First-principles data

MgTaO3 (Pm-3m) was studied in GGA-PBEsol, where its density equals 6.737 g/cm³, its mean distance to the nearest neighbour equals 2.148 Å, its lattice constant a equals 3.967 Å and its mean distance from the Mg site to its 12 nearest neighbours equals 2.805 Å.

Within GGA-PBE, monoclinic AlBP$_2$ (Pm) (+1% uniaxial strain along [001]) is found to have a longest distance from B to its first shell of neighbours of 2.215 Å and a mean transverse strain of -0.183 %.

An ultrathin sheet of scandium chloride (ScCl$_3$) was studied in r²SCAN, where its ionization energy equals 8.61 eV.

Within MACE-MPA-0 (machine-learned potential), tetragonal yttrium scandate (YScO$_3$) (I4/mcm) is found to have a volume of 12.7 Å³/atom.

Within GGA-PBE, KLiTa2O6 (R32) (remark: doubtful: it includes the strain energy of another functional's geometry) is found to have an energy of formation of -2.71 eV/atom.

monoclinic BeCuN (P2$_1$/c) was studied in vdW-DF2, where its mean electron mass equals 0.54 m_e.

Within LDA, monoclinic Al$_5$N$_8$Y$_3$ (Cm) (remark: doubtful: it includes the strain energy of another functional's geometry) is found to have an energy of formation of -1.56 eV/atom.

monoclinic Ag$_2$Ni$_3$Sn$_2$ (Cm) (-4.5% biaxial strain in the (010) plane) was studied in GGA-PBEsol, where its longest distance from Ag to its first shell of neighbours equals 3.250 Å and its strain normal to the (010) plane equals 5.477 %.

Within HSE06, orthorhombic Al$_3$B$_5$P$_8$ (Pmm2) is found to have a calculated smallest direct gap of 1.606 eV.

Within r²SCAN, monoclinic HfN$_3$Zr$_2$ (C2/m) (-3% uniaxial strain along [001]) is found to have a lattice constant a of 14.10 Å, a lattice constant b of 3.264 Å, a lattice constant c of 6.269 Å, a density of 9.514 g/cm³, a mean distance to the nearest neighbour of 2.246 Å and a shortest distance from Zr to its first shell of neighbours of 2.251 Å.

tetragonal O$_6$ReTc (P4/mmm) was studied in GGA-PBEsol, where its energy of formation equals -1.59 eV/atom.

monoclinic GaIn$_7$Se$_4$Te$_4$ (Pm) (-2% uniaxial strain along [100]) was studied in LDA (remark: doubtful: the gap is so narrow that the bands may be crossed or inverted), where its calculated band gap equals 0.11 eV.